Calculated properties

ZrCu5P (P4/mmm, No. 123) | DFT (r2SCAN) | DOS within ~0.2 eV of E_F 0.638 states/eV per atom
sinoite (disilicon dinitride oxide), +4.5% biaxial strain in the (001) plane | DFT (LDA) | calculated min. direct gap 4.313 eV
wurtzite BP (P63mc), -0.8% uniaxial strain along [11-20] | GLLB-SC | calculated energy band gap 1.48 eV [measured: unstrained BP (adamantine, F-43m): band gap 2.0 eV (300 K)]
Pd2AuZn3 (P4/mmm), +1.5% biaxial strain in the (001) plane, other dimensions held | hybrid DFT (HSE06) | calculated energy band gap 0.00 eV
CaInSeS (R3m), on the lattice of CaYSeS | hybrid DFT (HSE06) | lowest zone-center optical phonon frequency (negative if imaginary) 88.92 1/cm
ordered In0.6Al0.4P0.4As0.6 (R3m, No. 160), -1% biaxial strain in the (0001) plane | GFN1-xTB (tight binding) | cell volume per atom 24.4 Å3/atom
HfTaV2C4 (Cmmm) | hybrid DFT (HSE06) | formation energy per atom -0.60 eV per atom
ordered SnS0.5Se0.25Te0.25 (I-4m2, No. 119), at 1.5 GPa | r2SCAN+rVV10 | calculated energy band gap 0.00 eV
Ba3Ga2O6 (I4/mmm, No. 139) | DFT-PBEsol | C13 61.12 GPa | C33 184.1 GPa | C44 44.95 GPa | Poisson's ratio (Voigt–Reuss–Hill average) 0.306 | polycrystalline P-wave velocity 5.164 km s⁻¹ | transverse elastic wave velocity in the polycrystal 2.731 km s⁻¹
Ca9Te2Se (C2/m, No. 12) | MACE-MPA-0 (machine-learned potential) (remark: without LO-TO splitting) | maximum zone-center phonon frequency (no LO-TO splitting) 164 1/cm
MgYAuGa (F-43m, No. 216), +2% uniaxial strain along [110] | DFT (r2SCAN) | total energy per atom referenced to zero strain 2.299 meV per atom | uniaxial stress (tension positive) 1.724 GPa
ordered SrPdSb0.25As0.75 (Imm2, No. 44) | DFT (r2SCAN) | highest zone-center phonon frequency of the computed cell 249.9 1/cm | formation energy referenced to the P63/mmc phases of SrPdSb and SrPdAs 7.436 meV per atom